{"formula": "rhombohedral GaAl3AsSb3", "sg": "#160", "case": "(11-20) face, 4.3 Å film", "xc": "r2SCAN+rVV10", "remark": "doubtful: it includes the strain energy of another functional's geometry", "surface energy σ [J/m^2]": 0.61}
{"formula": "tetradymite-type Sb2SeTe2", "case": "isolated sheet, 3 layers", "xc": "HSE06", "IP [eV]": 4.83}
{"formula": "SnO2", "sg": "P3221", "xc": "r²SCAN", "calculated energy band gap [eV]": 2.40, "lab value": "SnO2 (rutile, P42/mnm): band gap = 3.5 eV"}
{"formula": "Pd2Ni2GeSi3", "sg": "Pm", "xc": "vdW-DF-cx", "mean density of states in a window of roughly ±0.4 eV centred on EF [states/eV per atom]": 0.315}
{"formula": "tetragonal Y2O3", "sg": "#114", "xc": "PBEsol", "calculated energy band gap [eV]": 3.40, "lab value": "Y2O3 (Ia-3): band gap = 5.6 eV (approximate)"}
{"formula": "L12 AlCu3", "sg": "#221", "case": "(111) face, 4.3 Å film", "xc": "PBEsol", "remark": "doubtful: it includes the strain energy of another functional's geometry", "surface energy σ [J/m^2]": 1.84}
{"formula": "monoclinic ZrTa2Nb3N6", "sg": "#8", "case": "neutral V_N defect (next to 3 Nb and 3 Ta), 36-atom cell, from the pure elements", "xc": "PBEsol", "defect formation enthalpy ΔHf [eV]": 2.89}
{"formula": "rhombohedral CaGa2Sb2", "sg": "#166", "case": "neutral V_Ca defect, 35-atom cell", "xc": "revPBE", "mean density of states in a window of roughly ±0.4 eV centred on EF [states/eV per atom]": 0.174}
{"formula": "CdHg4S5", "sg": "R3m", "case": "(11-20) surface, 8.3 Å film", "xc": "PBEsol", "calculated smallest direct gap [eV]": 0.850}
{"formula": "monoclinic SiP", "sg": "#12", "case": "isolated sheet, 2 layers", "xc": "rev-vdW-DF2", "E_vac − E_CBM [eV]": 4.30}
{"formula": "trigonal B6PN5", "sg": "#157", "xc": "LDA", "remark": "doubtful: it includes the strain energy of another functional's geometry", "formation energy per atom [eV atom⁻¹]": -1.11}
{"formula": "orthorhombic Ba2InBi", "sg": "#38", "case": "(110) face, 7.2 Å film", "xc": "PBE", "surface energy σ [J/m^2]": 0.35}
{"formula": "orthorhombic ScNb2VB4", "sg": "#38", "xc": "PBE", "remark": "without LO-TO splitting", "ω_max(Γ) [cm^-1]": 774}
{"formula": "triclinic Ba3SrIn4O10", "sg": "#1", "xc": "PBE", "me* [m0]": 0.25}
{"formula": "cubic Li3In", "sg": "#225", "case": "Ag_Li defect (next to 8 Li), 1 in 24", "xc": "vdW-DF-cx", "mean density of states in a window of roughly ±0.4 eV centred on EF [states/eV per atom]": 0.377}
{"formula": "monoclinic RbBSe3", "sg": "#14", "case": "(010) face, 12.3 Å film", "xc": "PBE", "calculated energy band gap [eV]": 1.72}